Simulation summary

Cd₅S₂Se₂Te (P1), neutral tellurium on the selenium site (Te_Se) (site 2 of 2), supercell size: 30 atoms, reference: pure elements; SevenNet-l3i5+D3(BJ) (machine-learned potential); defect formation energy 0.49 eV
SrCaZn2As3 (P-1), neutral Ca-on-Sr antisite, 28-atom cell, from the pure elements; PBEsol; defect formation energy 0.16 eV
Sn₂Cd₂Rb₃Cs (Pm), neutral vacancy on the tin sublattice (V_Sn) (8-fold site), supercell size: 32 atoms, reference: pure elements; vdW-DF-C09 (remark: doubtful: it includes the strain energy of another functional's geometry); defect formation energy 2.34 eV
RbSO₂H (C2/m), neutral vacancy on the rubidium sublattice (V_Rb) (5-fold site), supercell size: 40 atoms, reference: pure elements; r²SCAN+rVV10; defect formation energy 4.54 eV